Calculated properties

Calculations on full-Heusler Co2GeMn (biaxially strained by +0.8% in the (001) plane) with PET-OMat-S (machine-learned potential) yield a cell volume per atom of 12 Å3/atom. With SCAN+rVV10, we obtain for Cs4CuKO2S [P4/mmm, No. 123] a cell volume per atom of 33 Å3/atom. Calculations on Cd4MgS3Te2 [R3m, No. 160] with DFT-PBEsol yield a cell volume per atom of 28 Å3/atom. With r2SCAN+rVV10, we obtain for AsB3N2 [R32, No. 155] a cell volume per atom of 13 Å3/atom.